Calculations on the recoil ejection of Al from the surface of pristine Al(111) (kick 50° from the outward normal at a random open azimuth to the Al atom, which has 9 Al-Al bonds to the surface and is outermost, 0.83 nm² cell at 0 K, one trajectory after a recoil of 6.658 eV) with r2SCAN molecular dynamics yield a mag. moment on the Al (atomic spheres, 12.02 fs) of 0.00 μB, a mag. moment on the Al (atomic spheres, 24.18 fs) of 0.00 μB, a mag. moment on the Al (atomic spheres, 34.03 fs) of 0.00 μB, a mag. moment on the Al (atomic spheres, 44.16 fs) of 0.00 μB, a mag. moment on the Al (atomic spheres, 54.9 fs) of 0.00 μB and a mag. moment on the Al (atomic spheres, 68.57 fs) of 0.00 μB.

With r2SCAN molecular dynamics, we obtain for the recoil ejection of Al from the surface of clean AlN(10-10) surface (Al sitting 0.21 Å below the top atom, 3-fold coordinated to substrate N, one run after a 13.92 eV kick straight out along the normal, lateral cell area 0.93 nm², 0 K) a mag. moment on the Al (atomic spheres, 54.19 fs) of 0.01 μB, a mag. moment on the Al (atomic spheres, 67.59 fs) of 0.02 μB and a mag. moment on the Al (atomic spheres, 83.06 fs) of 0.06 μB.

With r2SCAN molecular dynamics, we obtain for the recoil ejection of Al from the surface of bare α-Al2O3(0001) (kick 25° from the outward normal at a random open azimuth to the Al atom, which has 3 Al-O bonds to the surface and is outermost, 1.37 nm² cell at 0 K, one trajectory after a recoil of 18.42 eV) a mag. moment on the Al (atomic spheres, 52.48 fs) of 0.00 μB and a mag. moment on the Al (atomic spheres, 64.92 fs) of 0.03 μB.